Computed values

compound & space group & case & theory & remark & result \\
\hline
CoAgAl₆ & P6̄m2, no. 187 & - & MACE-MPA-0 (machine-learned potential) & - & elastic constant C11 4.87 GPa; elastic constant C12 227.2 GPa; elastic constant C13 41.97 GPa; elastic constant C33 158.6 GPa; elastic constant C44 9.01 GPa \\
PdAu₂AgIn₂ & R3m, no. 160 & - & PET-OMat-S (machine-learned potential) & - & elastic constant C11 73.53 GPa; elastic constant C12 78.32 GPa; elastic constant C13 74.92 GPa; elastic constant C33 95.88 GPa; elastic constant C44 23.15 GPa \\
MgSc₂GeO₆ & P6̄m2, no. 187 & - & rigid-ion Morse (force field) & - & elastic constant C11 169.6 GPa; elastic constant C12 269.3 GPa; elastic constant C13 99.95 GPa; elastic constant C33 187.3 GPa; elastic constant C44 68.47 GPa \\
WCo & Pm3̄m, no. 221 & - & SevenNet-0 (machine-learned potential) & not the ground state & elastic constant C11 126.2 GPa; elastic constant C12 252.0 GPa; elastic constant C44 16.49 GPa \\
LaGa₂Si₂ & P3̄m1, no. 164 & - & SevenNet-0 (machine-learned potential) & - & elastic constant C11 89.82 GPa; elastic constant C12 49.92 GPa; elastic constant C13 58.10 GPa; elastic constant C33 89.54 GPa; elastic constant C44 -17.53 GPa \\
LaH₂Br & R3̄m, no. 166 & on the lattice of LaH2I & PET-OMAD-S+D3(BJ) (machine-learned potential) & - & elastic constant C11 97.81 GPa; elastic constant C12 56.11 GPa; elastic constant C13 -10.37 GPa; elastic constant C33 -19.87 GPa; elastic constant C44 -6.60 GPa \\
NbPt & Pm3̄m, no. 221 & - & MACE-MPA-0 (machine-learned potential) & doubtful: the cell is unstable against strain in DFT & elastic constant C11 123.0 GPa; elastic constant C12 208.7 GPa; elastic constant C44 63.90 GPa \\
Ti2TaC & P63/mmc & - & DFT-r2SCAN & doubtful: the cell is unstable against strain in DFT & elastic constant C11 118.5 GPa; elastic constant C12 353.3 GPa; elastic constant C13 82.51 GPa; elastic constant C33 313.7 GPa; elastic constant C44 18.76 GPa \\
NaSrSb & P6₃/mmc, no. 194 & - & MACE-MPA-0 (machine-learned potential) & - & elastic constant C11 34.12 GPa; elastic constant C12 40.47 GPa; elastic constant C13 9.13 GPa; elastic constant C33 54.58 GPa; elastic constant C44 14.85 GPa \\
MgPd₅In₂ & I4/mmm, no. 139 & - & PET-MAD-S 1.6 (machine-learned potential) & - & elastic constant C11 199.1 GPa; elastic constant C12 39.51 GPa; elastic constant C13 105.4 GPa; elastic constant C33 152.9 GPa; elastic constant C44 59.85 GPa \\
VCu & Pm3̄m, no. 221 & - & PET-OMat-S (machine-learned potential) & doubtful: the cell is unstable against strain in DFT & elastic constant C11 117.8 GPa; elastic constant C12 168.8 GPa; elastic constant C44 91.51 GPa \\
ordered Cs₃Ta₀.₅Nb₀.₅S₄ & P4̄3m, no. 215 & - & DFT-PBEsol & doubtful: the cell is unstable against strain in DFT & elastic constant C11 40.37 GPa; elastic constant C12 2.41 GPa; elastic constant C44 -7.66 GPa \\
YAu₃Si₂ & P6/mmm, no. 191 & - & PET-OMat-S (machine-learned potential) & - & elastic constant C11 81.75 GPa; elastic constant C12 110.1 GPa; elastic constant C13 90.85 GPa; elastic constant C33 172.8 GPa; elastic constant C44 -3.19 GPa \\
SbAuF₆ & R3̄, no. 148 & - & MACE-MPA-0 (machine-learned potential) & - & elastic constant C11 8.54 GPa; elastic constant C12 12.41 GPa; elastic constant C13 11.81 GPa; elastic constant C33 17.29 GPa; elastic constant C44 -7.89 GPa \\
MgCd₂Sn₂S₅ & R3̄m, no. 166 & on the lattice of MgCd2Sn2Se5 & DFT-r2SCAN & - & elastic constant C11 69.17 GPa; elastic constant C12 30.51 GPa; elastic constant C13 21.45 GPa; elastic constant C33 80.92 GPa; elastic constant C44 -0.11 GPa \\
CSe₂ & P4₂/mnm, no. 136 & at 4 GPa & r²SCAN+D3(BJ) & - & elastic constant C11 28.90 GPa; elastic constant C12 29.24 GPa; elastic constant C13 21.48 GPa; elastic constant C33 38.19 GPa; elastic constant C44 11.07 GPa \\
Ag & I4/mmm, no. 139 & - & DFT-PBEsol & doubtful: the cell is unstable against strain in DFT & elastic constant C11 105.8 GPa; elastic constant C12 125.4 GPa; elastic constant C13 113.5 GPa; elastic constant C33 126.4 GPa; elastic constant C44 61.93 GPa \\
NbCo2Si & Fm-3m & - & MACE-MPA-0 (machine-learned potential) & - & elastic constant C11 247.5 GPa; elastic constant C12 267.5 GPa; elastic constant C44 21.25 GPa \\
GaInO3 & R3m & - & MACE-MPA-0 (machine-learned potential) & doubtful: it relaxed to a cell whose proportions differ from the given one's by over 8% & elastic constant C11 128.9 GPa; elastic constant C12 182.4 GPa; elastic constant C13 77.89 GPa; elastic constant C33 52.63 GPa; elastic constant C44 16.39 GPa \\
ordered Zr₁.₅Ti₁.₅Pb & P6̄m2, no. 187 & - & MACE-MPA-0 (machine-learned potential) & - & elastic constant C11 107.0 GPa; elastic constant C12 157.9 GPa; elastic constant C13 76.75 GPa; elastic constant C33 205.4 GPa; elastic constant C44 28.23 GPa \\
SbB₄N₅ & I4̄, no. 82 & - & GFN1-xTB (tight binding) & doubtful: the cell is unstable against strain in DFT & elastic constant C11 313.1 GPa; elastic constant C12 315.1 GPa; elastic constant C13 209.7 GPa; elastic constant C33 475.1 GPa; elastic constant C44 115.3 GPa \\
HfW₂Se₈ & P3̄m1, no. 164 & - & rev-vdW-DF2 & doubtful: the cell is unstable against strain in DFT & elastic constant C11 -30.06 GPa; elastic constant C12 145.8 GPa; elastic constant C13 16.47 GPa; elastic constant C33 22.43 GPa; elastic constant C44 -59.25 GPa \\
CClP & I4mm, no. 107 & at 1.5 GPa & rVV10 & - & elastic constant C11 13.59 GPa; elastic constant C12 19.02 GPa; elastic constant C13 7.39 GPa; elastic constant C33 44.37 GPa; elastic constant C44 -3.95 GPa \\
ScPt2Al & Fm-3m & - & PET-OMAD-S (machine-learned potential) & - & elastic constant C11 157.1 GPa; elastic constant C12 163.1 GPa; elastic constant C44 29.89 GPa \\
W & I4/mmm, no. 139 & - & CHGNet 0.3.0 (machine-learned potential) & doubtful: it relaxed to a cell whose proportions differ from the given one's by over 8% & elastic constant C11 355.8 GPa; elastic constant C12 221.8 GPa; elastic constant C13 289.9 GPa; elastic constant C33 359.5 GPa; elastic constant C44 53.88 GPa \\
Pd₃Sn & Fm3̄m, no. 225 & - & DFT-r2SCAN & doubtful: the cell is unstable against strain in DFT & elastic constant C11 156.0 GPa; elastic constant C12 173.7 GPa; elastic constant C44 80.01 GPa \\
CoFe₇ & Fm3̄m, no. 225 & - & DFT-HSE06 & doubtful: the cell is unstable against strain in DFT & elastic constant C11 -105.0 GPa; elastic constant C12 294.2 GPa; elastic constant C44 -296.2 GPa \\
HfAuB₄ & P6/mmm, no. 191 & - & MACE-MPA-0 (machine-learned potential) & doubtful: the cell is unstable against strain in DFT & elastic constant C11 399.7 GPa; elastic constant C12 129.3 GPa; elastic constant C13 130.1 GPa; elastic constant C33 298.1 GPa; elastic constant C44 -117.5 GPa \\
WMo₂S₅Te & P3m1, no. 156 & - & rev-vdW-DF2 & doubtful: the smearing may have much effect on the result & elastic constant C11 211.5 GPa; elastic constant C12 48.43 GPa \\
Ti₄SiC₅ & R3m, no. 160 & - & GFN1-xTB (tight binding) & doubtful: it relaxed to a cell whose proportions differ from the given one's by over 8% & elastic constant C11 249.9 GPa; elastic constant C12 165.5 GPa; elastic constant C13 107.6 GPa; elastic constant C33 275.7 GPa; elastic constant C44 -100.2 GPa \\
Pt₂Cu₃Al₅ & P4/mmm, no. 123 & - & EAM (force field) & doubtful: it relaxed to a cell whose proportions differ from the given one's by over 8% & elastic constant C11 61.94 GPa; elastic constant C12 103.8 GPa; elastic constant C13 90.93 GPa; elastic constant C33 190.1 GPa; elastic constant C44 44.55 GPa \\
SrCd₅Bi₄ & P3̄m1, no. 164 & - & SevenNet-l3i5 (machine-learned potential) & - & elastic constant C11 38.44 GPa; elastic constant C12 32.48 GPa; elastic constant C13 31.17 GPa; elastic constant C33 53.26 GPa; elastic constant C44 0.94 GPa \\